{"formula": "ZrSi3O8", "sg": "P3m1", "xc": "DFT (r2SCAN)", "crystal density [g/cm3]": 2.122, "mean nearest-neighbour (NN) spacing [Å]": 1.635, "lattice parameter a [Å]": 5.427, "c lattice constant [Å]": 9.312, "average distance from the Zr site to its 4 nearest neighbors [Å]": 1.923}
{"formula": "Ta3VS7Se", "sg": "P3m1", "xc": "PBE+D3(BJ)", "maximum local spin moment [Bohr magnetons]": 0.612}
{"formula": "CoAg2Cu intermetallic", "sg": "R3m", "case": "under uniaxial strain of -2% in the [0001] direction", "xc": "DFT (LDA)", "calculated bandgap energy [eV]": 0.00}
{"formula": "scandium gallium aluminum nitride ScGaAl6N8", "sg": "Pm", "xc": "DFT-PBEsol", "average distance from the Sc site to its 4 nearest neighbors [Å]": 2.035}
{"formula": "magnesium cadmium zinc oxide Mg2CdZnO4", "sg": "Pm", "xc": "DFT (r2SCAN)", "formation energy per atom [eV atom⁻¹]": -2.15}
{"formula": "GeSi2O6", "sg": "C2", "xc": "DFT-PBEsol", "lowest zone-centre optic mode frequency (negative when imaginary) [cm⁻¹]": 119.9, "mean clamped-ion dielectric constant": 2.676, "long-wavelength refractive index n_∞ averaged over polarisation directions": 1.636}
{"formula": "AlCu intermetallic", "sg": "P4/mmm", "xc": "DFT (LDA)", "DOS near E_F (about ±0.2 eV) [states/eV per atom]": 0.292, "average v_F [10⁵ m/s]": 9.219}
{"formula": "tungsten platinum oxide WPtO4", "sg": "Cmmm", "xc": "DFT-PBEsol", "volume per atom [Å³/atom]": 11.3}
{"formula": "scandium gallium aluminum oxide ScGa2AlO6", "sg": "R3", "xc": "DFT-PBE", "volume per atom [Å³/atom]": 10.2}
{"formula": "Cd2ZnSSe2", "sg": "Cm", "case": "(100) biaxial strain, ε = +1%", "xc": "DFT-PBEsol", "E_strain [meV per atom]": 1.099, "average in-plane stress (tensile positive) [GPa]": 0.787}
{"formula": "titanium niobium germanide Ti2NbGe6", "sg": "C222", "case": "(010) biaxial strain, ε = -3%", "xc": "DFT (r2SCAN)", "longest Ge bond length in the first coordination shell [Å]": 2.897, "lattice strain perpendicular to the (010) planes [%]": 1.343}
{"formula": "TaCrN2", "sg": "Pmm2", "xc": "DFT-PBEsol", "volume per atom [Å³/atom]": 9.3}